First-principles data

According to r2SCAN+U+rVV10, CrCl2F (space group Immm) has a V/N of 18.8 Å^3/atom.
According to DFT (r2SCAN), the (001) surface of BaCe2O4 (space group Cmcm) has a surface formation energy of 0.81 J m-2.
At the DFT (r2SCAN) level, Sc3Hf2N4 (space group C2/m) shows a net magnetization of 0.00 μ_B/atom.
According to DD-r2SCANH with spin-orbit coupling, Li4Cu2SbAsS8 (space group P1) has a DD-r²SCANH E_g(min. direct) − E_g(fundamental) of 0.00 eV.
According to DFT (r2SCAN), a (151)-oriented surface of FeCo2Si3 (space group Cmmm) has a work function Φ of 4.78 eV.
According to DFT (r2SCAN), HfGeAs (space group P4/nmm) has a ΔE_f of -0.71 eV/atom.
According to r2SCAN+rVV10, HgZn13Ga2Al2S16Cl8 (space group P-4) has a V/N of 21.5 Å^3/atom.
At the DFT (r2SCAN) level, Sc9Ti3N13 (space group R3) shows a mass per unit volume of 4.29 g/cm³, a decomposition energy ΔE_d (compound minus competing phases) of 41 meV/atom and an E_coh of 6.51 eV/atom.
At the r2SCAN+rVV10, against HSE06's band edges level, the P_S defect in LiCd2Zn2AlS6 (space group I-42d) shows a deepest defect energy level (above the VBM or below the CBM, whichever is closer) of 1.25 eV, a defect acceptor level above the valence band edge of 1.25 eV, a classical capture barrier of 2.00 eV and an E_peak of the acceptor emission of 1.74 eV.
According to DFT (r2SCAN), CaScAl (space group I4/mmm) has a mass per unit volume of 2.24 g/cm³, a decomposition energy ΔE_d (compound minus competing phases) of 156 meV/atom, an E_coh of 3.40 eV/atom and a DOS at the Fermi level of 0.49 per eV per atom.
At the optB86b-vdW level, CsTi2Ta2Ru7Sb6 (space group I-4m2) shows a net magnetization of 0.00 μ_B/atom.
At the G0W0 from r2SCAN level, SrZn3O4 (space group Cmc21) shows a theoretical electronic energy gap E_g in the G0W0 approximation of 3.48 eV.